Calculated properties

When the (110) surface of B2 HfCo (space group Pm-3m) (11.0 Å film) is calculated with PBE (remark: not the ground state; doubtful), the workfunction is 4.0 eV.

We ran PBEsol on Ge<sub>2</sub>NiPd(010) (space group No. 31) (11.2 Å thick) and found that its D(E) averaged from about 0.2 eV below to about 0.2 eV above E<sub>F</sub> is 0.436 states/eV per atom.

When the (010) surface of Ge2N2O (space group Cmc21) (5.8 Å film) is calculated with PBEsol, the valence band maximum below the vacuum level is 6.4 eV.

When a neutral K-site vacancy (V<sub>K</sub>) (10-fold site) in CdK<sub>4</sub>P<sub>2</sub> (space group No. 166) (periodic cell with 28 atoms) is calculated with PBE0 (remark: doubtful), the calculated largest eigenvalue gap in the neighborhood of the Fermi level is 1.175 eV.

When rock salt NY(110) (space group No. 225) (10.3 Å thick) is calculated with PBE (remark: doubtful: it includes the strain energy of another functional's geometry), the E<sub>surf</sub> is 2.1 J/m².

When AgCo<sub>3</sub> (space group No. 221) is calculated with PBEsol, the VRH Poisson's ratio is 0.301, the polycrystalline longitudinal elastic wave velocity v<sub>l</sub> is 5.559 km s⁻¹, the polycrystalline transverse sound velocity is 2.968 km s⁻¹ and the Debye temperature from elastic wave velocities is 431.4 K.

When Ge substituting for Ga in a sheet of InGaS2 (11.1% Ge) is calculated with PBEsol (remark: doubtful), the net spin magnetisation per cell is 0.500 Bohr magnetons and the largest atomic spin magnetic moment is 0.070 Bohr magnetons.

When a neutral Te vacancy (next to 3 W) in TaWTe4 (space group P-6m2) (24-atom cell) is calculated with rev-vdW-DF2, the average outward displacement of the defect's nearest neighbors is -0.196 Å and the maximum displacement of a host atom from its unrelaxed position is 0.252 Å.

We ran MACE-MPA-0 (machine-learned potential) on AsBeGeP(11-20) (space group No. 160) (7.6 Å thick) and found that its E<sub>surf</sub> is 0.6 J/m².

We ran r2SCAN on Al<sub>2</sub>In<sub>4</sub>P<sub>3</sub>Sb<sub>3</sub> (space group No. 8) and found that its heat of formation is -0.3 eV/atom.

When a neutral native Hf interstitial (Hf<sub>i</sub>) in tetragonal H<sub>2</sub>Hf (periodic cell with 24 atoms) is calculated with r2SCAN, the D(E) averaged from about 0.4 eV below to about 0.4 eV above E<sub>F</sub> is 0.236 states/eV per atom.

We ran PBE on NbO<sub>4</sub>Y(100) (space group No. 4) (15.3 Å thick) and found that its electron affinity is 4.3 eV.

We ran WC on C11b Ni<sub>2</sub>Ta and found that its D(E) averaged from about 0.2 eV below to about 0.2 eV above E<sub>F</sub> is 0.453 states/eV per atom and its Fermi-surface average of v<sub>F</sub> is 4.075 10⁵ m/s.

When BiSbSc<sub>2</sub>Se<sub>4</sub>Te<sub>2</sub> (space group No. 8) is calculated with PET-OMat-S+D3(BJ) (machine-learned potential), the Voigt–Reuss–Hill shear modulus is 24.07 GPa, the Hill Young's modulus E<sub>H</sub> is 61.04 GPa and the VRH Poisson's ratio is 0.268.

When a nanosheet of SSb<sub>2</sub>SeTe (space group No. 160) (1L) is calculated with r²SCAN+D3(BJ) (remark: doubtful), the valence band maximum below the vacuum level is 5.6 eV.

When Si substituting for In (next to 1 As and 3 P) in In2PAs (space group R3m) (1 in 14) is calculated with PBE+D3(BJ), the calculated gap between the highest occupied and lowest unoccupied levels is 0.000 eV.